{"formula": "ScHfSi₄", "sg": "No. 38", "xc": "r²SCAN", "ΔEf [eV atom⁻¹]": -0.55}
{"formula": "TiCoPtAl", "sg": "No. 216", "xc": "r²SCAN", "minimum Co–Al interatomic distance [Å]": 2.63, "minimum Ti–Co interatomic distance [Å]": 2.63, "minimum Ti–Pt interatomic distance [Å]": 2.63}
{"formula": "ErPdAl", "sg": "No. 62", "xc": "r²SCAN", "ωp [eV]": 3.70, "rms Fermi velocity ⟨v_F²⟩^(1/2) [×10⁵ m/s]": 5.04, "ρ0 × λ [×10⁻¹⁶ Ω m²]": 19.3, "minimum unscreened plasma frequency [eV]": 2.92, "highest plasma frequency ωp in any direction [eV]": 4.22, "figure of merit ρλ along the optimal transport axis [×10⁻¹⁶ Ω m²]": 15.5}
{"formula": "La₃Au₄Al₂", "sg": "No. 12", "xc": "r²SCAN", "average volume per atom [Å^3/atom]": 23.8}
{"formula": "Pt9Sn2Sb", "sg": "P4/mmm", "case": "119Sn Mössbauer spectrum", "xc": "r²SCAN", "isomer shift (IS) at the Sn site relative to CaSnO₃ or SnO₂ [mm/s]": 1.36, "Sn quadrupole splitting [mm/s]": 0.02}
{"formula": "SrCrAsO₆", "sg": "No. 149", "xc": "r²SCAN+U shifted to the HSE06 gap", "zero-frequency electronic refractive index": 2.16, "ε∞": 4.65, "n(589 nm)": 2.38, "Δn (long-wavelength limit)": 0.179, "birefringence at 589 nm": 0.350, "direct-transition absorption onset at α = 1 × 10⁴ cm⁻¹ [eV]": 2.20}
{"formula": "RbMg(NH)(NH₂)", "sg": "No. 62", "xc": "HSE", "calculated min. direct gap [eV]": 3.18, "calculated E_gap with SO coupling [eV]": 3.18}
{"formula": "1T-niobium disulfide", "sg": "No. 164", "xc": "r²SCAN+rVV10", "real part of the relative permittivity at 633 nm": -0.73, "imaginary permittivity ε″ at 633 nm": 6.5}